DFT results

1. ZrTi₄Ir(100) slab (space group C2/m), 16.1 Å thick layer: hybrid DFT (HSE06) (remark: doubtful: it includes the strain energy of another functional's geometry) surface formation energy 2.41 J m-2
2. Cd₃HgS₃Se(010) slab (space group Cm), 8.4 Å thick layer: r2SCAN+D4 (remark: doubtful: it includes the strain energy of another functional's geometry) surface formation energy 0.42 J m-2
3. NbW2Mo (space group Immm), (010) surface, 9.0 Å film: r2SCAN+SOC surface formation energy 3.13 J m-2
4. Rh2CuAl (space group Fm-3m), (110) surface, 8.3 Å film: DFT-PBEsol surface formation energy 2.18 J m-2
5. ScSeS(100) slab (space group P2₁), 3.7 Å thick layer: DFT (r2SCAN) (remark: doubtful: differences from other cells or methods may come from unequal k-meshes, smearings or other settings) surface formation energy 0.52 J m-2
6. Y₃AgZn₂(110) slab (space group P4/mmm), 10.0 Å thick layer: PET-OMAD-S (machine-learned potential) surface formation energy 0.99 J m-2
7. Ti₂VO₆(010) slab (space group Pnnm), 9.9 Å thick layer: CHGNet 0.3.0 (machine-learned potential) surface formation energy 0.54 J m-2
8. ScHfGe₄(010) slab (space group Amm2), 7.6 Å thick layer: DFT (r2SCAN) surface formation energy 1.63 J m-2
9. ScNiGa2 (space group Cmcm), (010) surface, 9.5 Å film: DFT-PBEsol surface formation energy 1.49 J m-2
10. HfPd₂Ag(110) slab (space group P4/mmm), 12.0 Å thick layer: r2SCAN+SOC surface formation energy 1.48 J m-2
11. CsTlCu₂Cl₄(100) slab (space group I222), 7.4 Å thick layer: hybrid DFT (HSE06) surface formation energy 0.07 J m-2
12. Cd2HgSe2Te (space group Imm2), (010) surface, 11.1 Å film: hybrid DFT (HSE06) surface formation energy 0.24 J m-2
13. CsKS(100) slab (space group P4/nmm), 12.6 Å thick layer: r2SCAN+D3(BJ) surface formation energy 0.37 J m-2
14. Mn₃Co₅Ni₂(110) slab (space group P4/mmm), 3.4 Å thick layer: MEAM (force field) (remark: not the ground state) surface formation energy 1.82 J m-2
15. Co2PtNi4 (space group Imm2), (010) surface, 5.2 Å film: DFT (r2SCAN) (remark: doubtful: it includes the strain energy of another functional's geometry) surface formation energy 2.39 J m-2
16. BaSr₂CrF₈(110) slab (space group P-1), 10.6 Å thick layer: HISS (remark: doubtful: it includes the strain energy of another functional's geometry) surface formation energy 0.32 J m-2
17. Sr₂CuSi(11-20) slab (space group R3m), 6.2 Å thick layer: r2SCAN+SOC (remark: doubtful: it includes the strain energy of another functional's geometry) surface formation energy 0.72 J m-2
18. Pt2GaSi (space group P21/m), (001) surface, 18.7 Å film: DFT (r2SCAN) surface formation energy 1.41 J m-2
19. Al₂Ge₂O₇(001) slab (space group C2/c), 4.6 Å thick layer: DFT (LDA) (remark: doubtful: it includes the strain energy of another functional's geometry) surface formation energy 1.64 J m-2
20. La₆NSe₃S₂(010) slab (space group C2/m), 18.4 Å thick layer: DFT-PBEsol surface formation energy 0.95 J m-2
21. Cs₂RbAsF₆(110) slab (space group Fm-3m), 13.3 Å thick layer: r2SCAN+rVV10 surface formation energy 0.23 J m-2
22. Ti₅NbRu₆(001) slab (space group Immm), 19.5 Å thick layer: PET-MAD-S 1.6 (machine-learned potential) surface formation energy 2.67 J m-2
23. CoPtNiAl (space group R3m), (11-20) surface, 5.4 Å film: DFT-PBEsol surface formation energy 1.90 J m-2
24. PdTeI(001) slab (space group P4₂/mmc), 11.2 Å thick layer: HSE12 (remark: doubtful: it includes the strain energy of another functional's geometry) surface formation energy 0.08 J m-2